First-principles data

PBEsol ΔSCF on HSE06 geometries gives a Si atom (bonded to 1 N at 1.71 Å and 3 Si at 2.30 to 2.39 Å; bonded to the added N; 0.8 Å into the Si from the interface) at a Si dangling bond (backed by three Si, a centre of the Pb family) with added NH2 (charge 0; 0.1 Å into the amorphous SiO2 from the interface) in a stack of SiO₂ film on the Si(001) substrate in model 3 (remark: atoms' shifts narrowly missed their lab check; one small model of the interface; the frozen core made Si's shifts 12% too large in test molecules) a Si 2p CLS vs. the same atom with the defect absent of 0.24 eV, a ΔEB^initial(Si 2p) vs. the same atom without the defect of 0.16 eV and a contribution of final-state screening to the silicon 2p XPS shift compared with the same atom without the defect of 0.08 eV.
PBEsol ΔSCF on HSE06 geometries gives a Si atom (bonded to 3 O at 1.60 to 1.61 Å and 1 F at 1.60 Å; bonded to the added F; 2.6 Å into the amorphous SiO2 from the interface at the Si face (0001) of 4H-SiC) at an O vacancy with added F (charge 0; spin moment 1 μB; 1.0 Å into the amorphous SiO2 from the interface at the Si face (0001) of 4H-SiC) in a stack of SiO₂ on the basal planes of 4H-SiC (remark: atoms' shifts narrowly missed their lab check; one small model of the interface; the mean of any spin-split line; the frozen core made Si's shifts 12% too large in test molecules) a Si 2p CLS vs. the same atom with the defect absent of 0.66 eV.
PBEsol ΔSCF on HSE06 geometries predicts that a Si atom (bonded to 1 O at 1.66 Å and 3 Si at 2.38 to 2.47 Å; 2.0 Å from the defect's centre; 0.4 Å into the Si0.75Ge0.25 from the Si0.75Ge0.25/SiO2 interface at the channel's upper face) at an O vacancy with added F (charge -1; 0.6 Å into the amorphous SiO2 from the Si0.75Ge0.25/SiO2 interface at the channel's upper face) in a stack of HfO₂/SiO₂ on s-Si₀.₇₅Ge₀.₂₅(001) (pseudomorphic to Si) (remark: atoms' shifts narrowly missed their lab check; one small model of the interface; the alloy is an ordered stand-in; the frozen core made Si's shifts 12% too large in test molecules) has a Si 2p CLS vs. the same atom with the defect absent of -1.08 eV, a ΔEB^initial(Si 2p) vs. the same atom without the defect of -0.68 eV and a contribution of final-state screening to the silicon 2p XPS shift compared with the same atom without the defect of -0.40 eV.
r²SCAN ΔSCF gives Cl on C's site next to P on Si's site in 4H-SiC [P63mc] (4H polytype, charge 0, on the C site with 4 Si at 1.88 to 1.90 Å and the Si site with 4 C at 1.89 to 1.90 Å, atom: Si with 3 C at 1.85 Å and 3 Si at 2.48 to 2.50 Å, 2.6 Å from the defect) (remark: such values missed their lab check; the frozen core may make Si's shifts 10 to 20% too large) a Si 2p binding energy shift with respect to the corresponding site in the pristine bulk of -1.13 eV, a Si 2p core-level binding energy shift relative to the average over Si sites in the perfect crystal of -1.15 eV, a Si 2p BE shift due to initial-state effects, relative to the same lattice site in the pristine bulk of -0.63 eV and a final-state contribution to the Si 2p core-level shift relative to the same site in the perfect crystal of -0.50 eV.